DFT results

| crystal | case | method | remark | ⁷¹Ga quadrupole coupling constant (C_Q) [MHz] | EFG asymmetry parameter η |
|---|---|---|---|---|---|
| low-density amorphous InGaZnO4 (4.75 g/cm³) | Ga atom (bonded to 4 O; 3.81 Å from the defect) at interstitial H (charge -1; as a hydroxyl; nearest metals Ga at 2.3 Å, In at 2.6 Å, Zn at 3.0 Å, Ga at 3.1 Å and In at 3.1 Å) | r2SCAN | such values missed their lab check; a learned potential made the glass; metals trap two of the electrons, and in HSE06 such forms are almost never as stable as charge +1 | 15.1 | 0.46 |